Simulation summary

PBEsol run on CuSe3 (P4/mmm) finished: bulk elastic modulus = 47 GPa
MACE-MPA-0 (machine-learned potential) run on Cd3HgS2Se2 (Pmm2) finished: bulk elastic modulus = 44 GPa
PET-OMat-S (machine-learned potential) run on Ti3Ga (Fm-3m) finished: bulk elastic modulus = 107 GPa
optB88-vdW run on Zn6SSe3Te2 (P3m1) finished: bulk elastic modulus = 63 GPa
MACE-MPA-0 (machine-learned potential) run on Al8P3NAs4 (R3m) finished: bulk elastic modulus = 87 GPa
SevenNet-0+D3(BJ) (machine-learned potential) run on InAl3O6 (R3) finished: bulk elastic modulus = 201 GPa
PET-OMat-S (machine-learned potential) run on Na2Al2SiSn (P4mm) finished: bulk elastic modulus = 33 GPa
EAM (force field) run on FeCo3Pt2 (P3m1) finished: bulk elastic modulus = 198 GPa